{"formula": "Zr4CN3", "sg": "Cmmm, No. 65", "case": "+2% uniaxial strain along [001]", "xc": "PBE", "longest Zr–neighbour distance in the first coordination sphere [Å]": 2.342, "mean lateral strain ε_lat [%]": -0.479}
{"formula": "HfZrNb2N4", "sg": "Pmmm, No. 47", "case": "+0.75% biaxial strain in the (100) plane", "xc": "PBE", "longest Zr–neighbour distance in the first coordination sphere [Å]": 2.274, "(100) out-of-plane strain [%]": -0.730}
{"formula": "ZrTa3Si2", "sg": "Pmc21", "case": "-1.5% biaxial strain in the (001) plane", "xc": "PBE", "longest Zr–neighbour distance in the first coordination sphere [Å]": 3.385, "(001) out-of-plane strain [%]": 1.238}
{"formula": "ZrI4", "sg": "C2/c, No. 15", "case": "-1.5% biaxial strain in the (001) plane", "xc": "PBE+D3(BJ)", "longest Zr–neighbour distance in the first coordination sphere [Å]": 3.019, "(001) out-of-plane strain [%]": 0.639}
{"formula": "Hf3ZrN4", "sg": "Cmmm", "xc": "PBE", "longest Zr–neighbour distance in the first coordination sphere [Å]": 2.309}
{"formula": "ZrMoSi4", "sg": "P2", "case": "-0.8% biaxial strain in the (010) plane", "xc": "r²SCAN", "longest Zr–neighbour distance in the first coordination sphere [Å]": 3.297, "(010) out-of-plane strain [%]": 0.287}
{"formula": "Hf3ZrO8", "sg": "Amm2, No. 38", "case": "+3% uniaxial strain along [001]", "xc": "PBEsol", "longest Zr–neighbour distance in the first coordination sphere [Å]": 2.063, "mean lateral strain ε_lat [%]": -0.304}
{"formula": "monoclinic ZrO2", "sg": "P21/c, No. 14", "case": "-1.5% uniaxial strain along [010]", "xc": "PBEsol", "longest Zr–neighbour distance in the first coordination sphere [Å]": 2.251, "mean lateral strain ε_lat [%]": 0.720}
{"formula": "PbZrO3", "sg": "Amm2", "case": "+1% biaxial strain in the (001) plane", "xc": "PBEsol", "longest Zr–neighbour distance in the first coordination sphere [Å]": 2.200, "(001) out-of-plane strain [%]": -0.955}
{"formula": "ZrTiO4", "sg": "Cmmm, No. 65", "xc": "LDA", "longest Zr–neighbour distance in the first coordination sphere [Å]": 2.088}
{"formula": "Zr5CN4", "sg": "C2/m, No. 12", "case": "-0.8% biaxial strain in the (100) plane", "xc": "r²SCAN", "longest Zr–neighbour distance in the first coordination sphere [Å]": 2.336, "(100) out-of-plane strain [%]": 0.536}
{"formula": "HfZr5N6", "sg": "Cm", "case": "-2.4% biaxial strain in the (001) plane", "xc": "PBEsol", "longest Zr–neighbour distance in the first coordination sphere [Å]": 2.339, "(001) out-of-plane strain [%]": 1.747}
{"formula": "HfZrO4", "sg": "Pmmn, No. 59", "case": "+2% biaxial strain in the (001) plane", "xc": "PBEsol", "longest Zr–neighbour distance in the first coordination sphere [Å]": 2.091, "(001) out-of-plane strain [%]": -0.754}
{"formula": "ZrTiSi2", "sg": "P21/m, No. 11", "case": "+3% biaxial strain in the (100) plane", "xc": "PBEsol", "longest Zr–neighbour distance in the first coordination sphere [Å]": 2.856, "(100) out-of-plane strain [%]": -1.546}
{"formula": "CaZrCo4Si4", "sg": "C2/m, No. 12", "case": "-2.25% uniaxial strain along [010]", "xc": "PBEsol", "longest Zr–neighbour distance in the first coordination sphere [Å]": 3.093, "mean lateral strain ε_lat [%]": 0.701}
{"formula": "ZrTi9Ge6", "sg": "Amm2, No. 38", "case": "+0.8% biaxial strain in the (010) plane", "xc": "PBEsol", "longest Zr–neighbour distance in the first coordination sphere [Å]": 3.222, "(010) out-of-plane strain [%]": -0.507}